{"compound": "product complex of the gas-phase ligand exchange Sb(N(CH3)2)3 + AlH3 → SbH(N(CH3)2)2 + AlH2(N(CH3)2)", "system": "in the singlet electronic state", "method": "r2SCAN-D4//ωB97X-D3(BJ)", "remark": "not checked against measurements", "298 K enthalpy referenced to the isolated reactants [kJ/mol]": -229.3}